Compound  Symmetry  System  Functional  Theoretical band gap [eV]  experiment
ordered Hf0.25Ti0.75O2  Cmmm, orthorhombic  -0.75% uniaxial strain parallel to [010]  HSEsol  3.4  -
ordered ZnS0.5Se0.5  P3m1, trigonal  under 1 GPa  HSE06 hybrid DFT  2.8  -
Cs2SrV4O12  P4/mmm, tetragonal  under uniaxial strain of +3% in the [001] direction, other dimensions fixed  GLLB-SC  4.3  -
NaInS2  R-3m, rhombohedral  -  GGA-PBE  1.8  band gap 2.3 eV